compound & symmetry & functional & formation energy [eV per atom] & measured \\
\hline
PrY7Pd40Sn8 & I4/mmm & DFT (r2SCAN) & -0.70 & - \\
TaSn2 & #70 & DFT (r2SCAN) & 0.01 & - \\
CaGe7P10 & #1 & DFT (r2SCAN) & -0.11 & - \\
Rb2SiAs2 & #72 & hybrid DFT (HSE06) & -0.51 & - \\
ScInTe3 & Cmc21 & HSE06+D3 & -0.89 & - \\
HfSe3 & #11 & r2SCAN+rVV10 & -1.17 & - \\
scheelite-type SrMoO4 & I41/a & r2SCAN+rVV10 & -2.81 & formation enthalpy -1561.1 kJ/mol, or -2.6966 eV/atom (298 K) \\
TmFe6Sn6 & #191 & DFT (r2SCAN) & -0.07 & - \\
Hf4Al2CN & #164 & DFT (r2SCAN) & -0.97 & - \\
Cd31CrO16Te16 & #5 & DFT (r2SCAN) & -0.79 & - \\
Tl2CdBr2Cl2 & #40 & r2SCAN+rVV10 & -1.13 & - \\
LiNbO3-type LiUO3 & - & r2SCAN+U & -3.17 & formation enthalpy -1522.3 kJ/mol (298.15 K) \\